Computed values

SnF4(001) surface, reaction Sn(PEt3)* + PEt3(g) → Sn(PEt3)2* at a top Sn atom (originally bonded to 6 F), surface area of 1.65 nm² per cell
functional: HSE06-D3(BJ)//r2SCAN+rVV10
remark: not checked against measurements; a state may be metastable
reaction energy for uptake of the ligand: 0.24 eV